With a mean-field microkinetic model on r²SCAN+rVV10//rev-vdW-DF2 (worse than guessing on published processes), we obtain for thermal atomic layer deposition of Rh on Rh(211) from Rh(acac)(CO)₂ and HCOOH, with the metal precursor dosed first (doses: 10 Pa for 2 s then 100 Pa for 10 s, with 5 s purges, acac: acetylacetonate) (remark: this model missed its lab check; every site acts as a step edge in the model; the precursor already loosens a ligand as it lands; the model has no sink for the precursor's carbon, so any that stays limits growth; no sign that the precursor is stable; the slab's lower magnetic state isn't used) a highest temperature of the ALD window (scanned from 50 to 400 °C) of 400 °C.